Simulation summary

an ordered MnP0.5As0.5(010) slab (space group Pmc21) (slab thickness = 17.7 Å) was studied in GGA-PBEsol, where its net spin moment equals 0.85 μ_B/atom. Experimentally, Fe0.2Co0.8 (alloy) has a saturation moment per atom of 1.95 μB. FeCo4 (space group C2/m) was studied in GGA-PBE, where its net spin moment equals 1.81 μ_B/atom.